First-principles data

| crystal | system | theory | remark | effective CN in cation plane 1, counted from the surface toward which the polarization points | effective CN in cation plane 2, counted from the surface toward which the polarization points |
|---|---|---|---|---|---|
| free-standing ZrO2 slab (parent phase: polar orthorhombic Pca21, orientation: (001), cation layers: 2) | polar axis c, each side gains 2 H2O for every 27 Å² cell, face names follow the film's polarization when cut | r²SCAN+rVV10 | not checked against measurements; the film left that phase as it relaxed, and what it became depends on the search | 6.6 | 6.6 |